DFT results

r²SCAN run on Bi at the Cu/TiN coincidence phase boundary with (111) planes facing each other and N-terminated TiN, most stable site, one solute atom per 0.66 nm², matched at 4:3 surface cells, rotated by 30°, TiN strained by -2.4% and -2.4% (remark: an idealized interface, with no sites tried inside the TiN) finished: shortest Bi-Cu distance from the solute = 2.64 Å, Bader partial charge of the Bi impurity atom = 0.15 e, bismuth solute atomic volume from Voronoi analysis = 13.4 Å^3